Calculations on ZnInPS (space group Pca21) with HSE yield a formation energy of -0.61 eV per atom.
With r²SCAN, we obtain for titanium palladium germanide (TiPdGe) (space group P-62m) a density of 8.08 g/cm³, an energy above competing phases of 30 meV/atom, a cohesive energy of 4.93 eV/atom and a states at Fermi level of 0.36 per eV per atom.
Calculations on ZrHgCd (space group F-43m) with r²SCAN yield a net magnetic moment of 0.00 μB per atom.
With r²SCAN, from the optical spectrum, we obtain for Ca2GaSiC6 (space group P-6m2) a plasma energy of the free electrons of 4.33 eV.
With r²SCAN, from the optical spectrum, we obtain for the Ba-Zn compound BaZn (space group Pm-3m) a plasma energy of the free electrons of 4.95 eV.
With r²SCAN, we obtain for lithium lanthanum oxide (LiLa3O) (space group Pm-3m) (spin-paired calculation) a volume of 26.6 Å³ per atom.
With r²SCAN, we obtain for RaAcTl2 (space group P4/mmm) a density of 9.27 g/cm³, a cohesive energy of 2.74 eV/atom and a states at Fermi level of 0.74 per eV per atom.
With r²SCAN, for the best-conducting or the mean polarisation, we obtain for ZrHCl (space group R-3m) an energy of the lowest plasmon for the best-conducting or the mean polarisation of 4.30 eV.
With r²SCAN+rVV10, we obtain for PbBe2(PO4)2 (space group P21/c) a static dielectric constant of 10.4.
Calculations on vanadium rhenium ruthenium silicide (V2Re2RuSi) (space group Cmmm) with r²SCAN yield a volume of 13.3 Å³ per atom.
With DFT-LDA, we obtain for scandium zirconium oxide (Sc2ZrO5) (space group P-1) a formation energy of -3.83 eV per atom.
With r²SCAN+rVV10, we obtain for osmium oxytetrafluoride (OsOF4) (space group P212121) a calculated Kane energy of the transition across the least direct gap of 0.00 eV.